Calculated properties

Crystal & Symmetry & Functional & V/N [Å^3/atom] \\
\hline
BaFeAlO4 & C2 & r2SCAN+U & 15.6 \\
LaMgZn & P-62m & DFT-PBE & 25.4 \\
TaMoO4 & I41md & r2SCAN+U & 12.0 \\
CsAg & P42/nnm & DFT-PBE & 63.4 \\